Computed values

crystal  space group  system  method  remark  result
reaction Ru(C2H5)Cp(CO)2* → Ru(C2H4)Cp(CO)2* + H* on Ru(10-11)  -  -  rev-vdW-DF2  this method missed its lab check  forward activation barrier from the adsorbed reactant 0.53 eV; transition-state energy referenced to the vapor-phase reactant -2.84 eV
baddeleyite-type hafnium(IV) oxide  -  Ag_Hf defect  HSE06 hybrid DFT  -  shortest Ag–O bond length, q = +1 1.94 Å; Ag off-site displacement, q = +1 0.28 Å; shortest Ag–O bond length, q = 0 1.95 Å; Ag off-site displacement, q = 0 0.27 Å; shortest Ag–O bond length, q = -1 1.94 Å; Ag off-site displacement, q = -1 0.71 Å
clean platinum (111) surface  -  reaction Hf(NMe2)4 → C8H23HfN4* + H* (by C-H scission; Hf(NMe2)4 = tetrakis(dimethylamido)hafnium) at a full inhibitor layer of (dimethylamino)trimethylsilane (bound by SiMe3(NMe2) → SiC5H14N* + ½ H2; 1.8 per nm²), in-plane cell area 1.67 nm², pressure of the gas 10 Pa  transition-state theory on optB88-vdW//r2SCAN+rVV10  not checked against measurements; assumes that the H is carried off; from a constrained structure, not a true saddle; with estimated vibrations  log10 of the net rate per site in s⁻¹ at 150 °C, for this reaction in the absence of competing ones -4.2; log10 of the net rate per site in s⁻¹ at 250 °C, for this reaction in the absence of competing ones -4.6; log10 of the net rate per site in s⁻¹ at 350 °C, for this reaction in the absence of competing ones -4.8
AbbA BccB-stacked parallel GaS bilayer  -  stacking listed bottom to top, anions in uppercase  HSE06 on r2SCAN+rVV10 geometries  not checked against measurements  computed band gap Eg 2.86 eV
gas-phase dissociative electron attachment e⁻ + MeOCH2CH2OMe → CH3OCH2CH2O⁻ + CH3  -  parent molecule: 1,2-dimethoxyethane  ωB97M-V//ωB97X-D3(BJ)  not checked against measurements  thermodynamic threshold (T = 0 K) 1.63 eV
NiH  Fm-3m  r2SCAN structure  r2SCAN meta-GGA  -  ballistic conductance per unit area across the (001) plane 1.10 ×10¹⁵ S/m²; ballistic conductance per unit area across the (110) plane 1.08 ×10¹⁵ S/m²; ballistic conductance per unit area across the (111) plane 1.03 ×10¹⁵ S/m²
reaction (Cp)* → cyclo[CCHCHCHCH]* + H* on Ru/Si-terminated CsCl-type RuSi(110)  -  -  harmonic transition-state theory on rev-vdW-DF2  this method missed its lab check on barriers; the barrier may be too low, as DFT didn't follow the whole path  base-10 logarithm of the forward reaction rate constant in s⁻¹ at 200 °C 3.2; base-10 logarithm of the forward reaction rate constant in s⁻¹ at 300 °C 5.1; base-10 logarithm of the forward reaction rate constant in s⁻¹ at 400 °C 6.5; log₁₀(k_−1/s⁻¹), reverse step, per site with θ = 1 for each reacting adsorbate, T = 300 °C 6.4
an interstitial N2 molecule in amorphous Ga-Zn oxide (Ga:Zn = 1:1)  -  at a site beside a void where it rests at charge 0 as an N2 molecule, with N bonded to no metal, and N bonded to Zn at 2.21 Å, Fermi level at the conduction band minimum, against N2 gas  HISS  a learned potential made the glass; not checked against measurements; without dispersion; one site in one model  defect formation energy, q = 0 0.79 eV
O vacancy with added H near the interface of orthorhombic Hf0.5Zr0.5O2(100) on amorphous SiO2  -  within orthorhombic-phase Hf0.5Zr0.5O2 at a distance of 0.7 Å from interface 1  HSE06 hybrid DFT  one site in one model  total spin magnetic moment (q = -1) 0.00 Bohr magnetons; minimum bond length at the H atom (H–Zr bond), charge state -1 1.955 Å; intrinsic atomic orbital charge, H atom, q = -1 -0.27 e
gaseous MnI(CO)4  -  name: tetracarbonyliodomanganese  ωB97M-V without VV10//ωB97X-D3(BJ)  not checked against measurements  electronic contribution to the mean static polarizability 18.6 Å³
non-crystalline Al2O3 carrying 7.2 OH per nm² of surface  -  C atom (bonded to O and 2 C; one of 2 alike) of intact adsorbed acetylacetone (enol), coverage 0.90 × 10¹⁴ cm⁻²  r2SCAN ΔSCF on r2SCAN+rVV10 geometries  one small patch, and a learned potential made the glass; the surface is metastable, as it has a lower form; less sure, as electrons probably drifted into a level that the hole pulls down  EB(C 1s) (adsorbate-free surface E_vac = 0, calibrated to one experimental line) 293.09 eV
intermediate in the aqueous cleavage of the Si-C bond of Si(OH)3-CH2Cl (a cluster model of a low-k film, as made or after a plasma) by OH⁻  -  3 further explicit waters, etchant at 1 mol/L, associative path; at this point: adduct  ωB97M-V/SMD//B3LYP-D4  -  Si(central)–C(leaving) Wiberg index 0.64; q_IAO(central Si) 1.77 e; q_IAO(leaving C) -0.69 e
H atom elimination from SiHFI2 upon gas-phase electron capture to leave the SiFI2⁻ anion  -  -  CCSD(T)//ωB97X-D3(BJ)  not checked against measurements  thermodynamic threshold (T = 0 K) 0.64 eV
substitutional N at the O site in a-InGaZnO with In:Ga:Zn = 2:2:1  -  at an O position whose bonds to In were 2.10, 2.11, 2.16 and 2.65 Å long before the defect was created  DD-PBE0  a learned potential made the glass; not checked against measurements, and a related check on crystals missed; a single hole may be bound too weakly; one site in one model  defect correlation energy U_eff -0.30 eV
Si(001) surface with a 2×1 surface unit cell and H termination  -  reaction H* + H* → H2(g) (recombinative desorption) with one atom from each of two neighbouring top atoms that aren't dimerised (SiH-H and SiH-H), 2.36 nm² surface cell  r2SCAN+rVV10  -  zero-point correction to the activation barrier -0.10 eV; change in zero-point energy on reaction to the separated products -0.14 eV
beta-trisilicon tetranitride  P6_3/m, no. 176  Ge_Si defect, charge -1, spin 1/2, about Cs symmetry, nucleus: Si with 4 N at 1.71 to 1.74 Å, 5.88 Å from the atom with the most spin, mean of 2 alike  HSE06 hybrid DFT  this charge is never the stable one; the isotropic part lacks core polarization  smallest-magnitude principal value of the ²⁹Si hyperfine tensor -13.4 MHz; median-magnitude eigenvalue of A(²⁹Si) -13.4 MHz; silicon-29 hyperfine interaction along the principal axis of strongest coupling -15.6 MHz
one excess Y atom in hydrogenated a-SiCN at 39 at.% H  -  net charge +1, Fermi energy at midgap, cell average over ground-state sites  PBEsol on r2SCAN geometries  not checked against measurements; the glass is a bond-switching model  solution energy with respect to elemental bulk Y -0.81 eV; formation energy with μ_Y set to the energy of an isolated Y atom -5.42 eV
amorphous InGaZnO_x (In/Ga/Zn molar ratio 2/1/1)  -  O atom (bonded to 2 In and 2 Zn at 1.96 to 2.22 Å), undefected host, quenched structure no. 3  r2SCAN meta-GGA  such values missed their lab check; a learned potential made the glass  ¹⁷O C_Q 2.20 MHz; ηQ 0.78
gas-phase dissociation Rh(acac)2⁺ → Rh(acac)⁺ + acac  -  acac: acetylacetonato  ωB97M-V//ωB97X-D3(BJ)  not checked against measurements; a ground state's spin is unsure  dissociation energy at 0 K 3.40 eV
tantalum heminitride  P-31m, no. 162  hydrogen trapped by the nitrogen vacancy, lowest-energy N site, H coordinated by 6 Ta, vacancy formation energy included, H referenced to H2 gas and N to the pure element  r2SCAN+rVV10 on rescaled r2SCAN geometries  not checked against measurements  energy of solution ΔE_sol (ZPE not included) 3.07 eV; ZPE-corrected solution energy (ZPE from r2SCAN) 3.08 eV
ligand-exchange pathway from Ga(C2H5)3 + AlCl3 to Ga(C2H5)2Cl + Al(C2H5)Cl2 in the gas phase  -  -  PBE0-D3(BJ)//ωB97X-D3(BJ)  not checked against measurements  enthalpy change from reactants to products at 298 K -17.7 kJ/mol
reaction Ru(EtCp)2(g) + AlH3(N(CH3)3)(g) → RuAl(s) + 2 cyclo[C(CHCH3)CHCHCHCH](g) + N(CH3)3(g) + 5/2 H2(g)  -  -  r2SCAN+rVV10//rev-vdW-DF2  this method missed its lab check, putting depositions too far uphill  ΔE_elec of reaction 1.47 eV; Gibbs free energy change at 200 °C for gaseous reactants and products each at 1 bar -1.35 eV; Gibbs free energy change at 300 °C for gaseous reactants and products each at 1 bar -1.86 eV; Gibbs free energy change at 400 °C for gaseous reactants and products each at 1 bar -2.37 eV
underdense amorphous InGaZnO4 of density 4.75 g/cm³  -  Ga atom (neighbours O at 1.82, 1.85 and 1.88 Å; H at 1.62 Å; nearest metal Zn at 2.96 Å; 1.62 Å from the defect) at an O vacancy holding two H (charge +2; as one H on metal and a hydroxyl; the missing O was bonded to 2 In, 1 Ga and 1 Zn; nearest metals Zn at 2.0 Å, Ga at 2.1 Å, In at 2.6 Å, In at 2.7 Å and Ga at 3.3 Å)  LAK ΔSCF on r2SCAN geometries  not checked against measurements; a learned potential made the glass; without the cell's charged background, about 0.2 eV higher per unit of positive charge  Ga 2p core-level shift (CLS) from the mean Ga binding energy in the pristine film 0.21 eV
Cl substitution for Si at the (111) TB in MnP-type NiSi  -  on the most open Si site of the GB, 1 solute/1.14 nm²  r2SCAN meta-GGA  not checked against measurements  impurity segregation energy with respect to a substitutional lattice site in bulk NiSi (negative if bound) -0.55 eV
Si(111) surface with all other surface sites capped by H  -  reaction CH3* + H* → CH4(g) (recombinative desorption) at two neighbouring top atoms (Si-CH3 and Ge-H), 1.15 nm² surface cell  HSE06-D3(BJ)//r2SCAN+rVV10  not checked against measurements; a state with two lone dangling bonds may have a lower, spin-polarized form  reaction energy ΔEr to the isolated products 1.87 eV; pre-desorption reaction energy (to adsorbed products) 1.73 eV; ΔE_des of the gaseous product 0.13 eV
amorphous SiO2 surface carrying 4.1 × 10¹⁴ OH/cm²  -  band of the bend of CH bonded to two C and Hf (mixed with the C-C stretch of CH bonded to two C and Hf; the 4th highest in wavenumber of 6 such; 2 modes per cell) at the reacting site after the step O-H* + O-Hf(C5H5)(NMe2)2* → (O)2Hf(C5H5)(NMe2)* + HNMe2 (earlier: HfCp(NMe2)3 binds at O-H and loses NMe2 as HNMe2), cell area 1.5 nm²  DFT (PBEsol)  not checked against measurements; one small patch, and a learned potential made the glass; the product may have lower forms  integrated IR absorption intensity per cell, polarised along the surface normal 35 km/mol
hydroxyl-covered (111) facet of bixbyite-structured In2O3 carrying 3.4 bridged OH groups per square nanometer, after taking up 2.3 HCl per square nanometer  -  removal of one surface atom as InCl3(g), 1.78 nm² surface cell  RPBE//r2SCAN+rVV10  not checked against measurements; a rebuilt layer, which a real surface needn't reach; an upper bound  energy required for removal at the least strongly held site found, any ligands being taken from the surface 3.22 eV
Al,Ta-codoped polar orthorhombic HfO2 (Pca2₁) with 12.5% Al and 12.5% Ta on the cation sites  -  zero stress, single Hf24Al4Ta4O64 SQS, homogeneous polarization switching via the tetragonal phase  DFT-LDA  the same calculation in r2SCAN+rVV10 missed its lab check; the tetragonal structure is no minimum here, so the path may pass by others; real films switch at far lower fields  intrinsic coercive field from max. dE/dP along the path, forward switching 12.8 MV/cm; backward intrinsic coercive field (maximum-slope estimate from the switching path) 24.4 MV/cm
h-BN-like Al0.67Sc0.33N with 12.5% In substitution on the cation sublattice, layers constrained to be planar  -  zero pressure, one Al26Sc16In6N48 SQS  r2SCAN+rVV10  not checked against measurements  relative energy (wurtzite phase = 0) 108.4 meV per formula unit
coincidence interface of Cu(001) with TiN(001)  -  coincidence-site match of 13:9 surface cells, θ = 33.7°, TiN strain 1.5%, 1.5%  r2SCAN+rVV10  the same calculation in r2SCAN missed its lab check; an idealized interface  Wad 1.84 J m-2; work of separation for a clean split at the interface, with no atoms transferred between the faces 1.98 J m-2
hydrogenated amorphous silicon carbonitride (SiCN:H) with 39% H (modelled as Si36N22C28H54)  -  reaction Si-H + H2 → Si-H + H2 of one molecule with one Si-H bond, at one 1.49 Å bond picked as typical, with the attacked Si bonded to 1 H, 1 N and 2 C, and the leaving H to 1 Si  r2SCAN on r2SCAN+rVV10 geometries  barely checked against measurements; the glass is a bond-switching model; other bonds change too; probably about 0.2 eV too low, to judge by coupled cluster on molecules  barrier height ΔE‡ relative to the infinitely separated molecule and glass 2.58 eV; activation energy Ea from the lowest-energy pre-reaction state at the bond 2.45 eV
amorphous In-Zn-O with In:Zn = 2:1  -  In atom (bonded to 6 O; 3.48 Å from the defect) at an O vacancy holding one H (charge +1; as H on metal; the missing O was bonded to 4 In; nearest metals In at 2.1 Å, In at 2.2 Å, In at 2.6 Å, In at 3.0 Å and In at 3.5 Å)  HSE06 on r2SCAN geometries  such values missed their lab check, which had only other elements; a learned potential made the glass; the sign means little, as η is near 1  C_Q (e²qQ/h) of ¹¹⁵In 194 MHz